Simulation summary

1. chromium sulfide (Cr5S8) (space group C2/m, #12): DFT-r2SCAN ⟨γ⟩_Wulff 0.49 J m⁻², relative area of the most exposed facet family in the Wulff construction 41 %, flatness of the equilibrium crystal shape 1.3, elongation of the equilibrium crystal shape 1.46, degree of sphericity of the equilibrium crystal habit 0.84, ΔEf (5 nm particle) -0.875 eV per atom
2. Ga7As5Se3 (space group P213, #198): r2SCAN+rVV10 ⟨γ⟩_Wulff 0.72 J m⁻², relative area of the most exposed facet family in the Wulff construction 99 %, flatness of the equilibrium crystal shape 1, elongation of the equilibrium crystal shape 1, degree of sphericity of the equilibrium crystal habit 0.91, ΔEf (5 nm particle) -0.375 eV per atom
3. CsSc16N16 (space group P-42m): DFT-r2SCAN ⟨γ⟩_Wulff 0.28 J m⁻², relative area of the most exposed facet family in the Wulff construction 84 %, flatness of the equilibrium crystal shape 10.99, elongation of the equilibrium crystal shape 1
4. Sc3SbS6 (space group C2/m, #12): r2SCAN+rVV10 ⟨γ⟩_Wulff 0.50 J m⁻², relative area of the most exposed facet family in the Wulff construction 35 %, flatness of the equilibrium crystal shape 1.51, elongation of the equilibrium crystal shape 1.07, degree of sphericity of the equilibrium crystal habit 0.84, ΔEf (5 nm particle) -1.592 eV per atom
5. orthorhombic RhSi: DFT-r2SCAN ⟨γ⟩_Wulff 1.88 J m⁻², relative area of the most exposed facet family in the Wulff construction 36 %, flatness of the equilibrium crystal shape 1.32, elongation of the equilibrium crystal shape 1.04, degree of sphericity of the equilibrium crystal habit 0.93, ΔEf (5 nm particle) -0.635 eV per atom
6. thallium copper fluoride (TlCuF3) (space group I4/mcm, #140): DFT-r2SCAN ⟨γ⟩_Wulff 0.40 J m⁻², relative area of the most exposed facet family in the Wulff construction 39 %, flatness of the equilibrium crystal shape 1, elongation of the equilibrium crystal shape 1.38, degree of sphericity of the equilibrium crystal habit 0.93, ΔEf (5 nm particle) -1.864 eV per atom
7. NbMn2Co4Bi4 (space group P4/mmm): DFT-r2SCAN ⟨γ⟩_Wulff 0.55 J m⁻², relative area of the most exposed facet family in the Wulff construction 60 %, flatness of the equilibrium crystal shape 1, elongation of the equilibrium crystal shape 1.68, degree of sphericity of the equilibrium crystal habit 0.86, ΔEf (5 nm particle) 0.224 eV per atom
8. aluminum nitride (AlN) (space group Pbca, #61): DFT-r2SCAN ⟨γ⟩_Wulff 2.09 J m⁻², relative area of the most exposed facet family in the Wulff construction 40 %, flatness of the equilibrium crystal shape 1.13, elongation of the equilibrium crystal shape 1.27, degree of sphericity of the equilibrium crystal habit 0.86, ΔEf (5 nm particle) -1.394 eV per atom
9. cesium titanium oxide (Cs3Ti8O16) (space group C2/m, #12): DFT-r2SCAN ⟨γ⟩_Wulff 0.29 J m⁻², relative area of the most exposed facet family in the Wulff construction 64 %, flatness of the equilibrium crystal shape 4.02, elongation of the equilibrium crystal shape 1.64, degree of sphericity of the equilibrium crystal habit 0.60, ΔEf (5 nm particle) -3.009 eV per atom
10. potassium scandium hafnium nitride (KSc2Hf2N5) (space group R-3m, #166): DFT-r2SCAN ⟨γ⟩_Wulff 1.12 J m⁻², relative area of the most exposed facet family in the Wulff construction 70 %, flatness of the equilibrium crystal shape 1.67, elongation of the equilibrium crystal shape 1, degree of sphericity of the equilibrium crystal habit 0.81, ΔEf (5 nm particle) -1.708 eV per atom
11. zirconium oxide (Zr4O) (space group P63/mmc, #194), face: (0 0 1): DFT-r2SCAN ⟨γ⟩_Wulff 1.73 J m⁻², flatness of the equilibrium crystal shape 1, elongation of the equilibrium crystal shape 1.01, degree of sphericity of the equilibrium crystal habit 0.96, ΔEf (5 nm particle) -0.882 eV per atom, area fraction of {0001} facets in the Wulff shape 10 %
12. Hf6Ga3Ge6SiTe2 (space group I-4m2, #119): r2SCAN+rVV10 ⟨γ⟩_Wulff 0.70 J m⁻², relative area of the most exposed facet family in the Wulff construction 70 %, flatness of the equilibrium crystal shape 4.71, elongation of the equilibrium crystal shape 1, degree of sphericity of the equilibrium crystal habit 0.64, ΔEf (5 nm particle) -0.448 eV per atom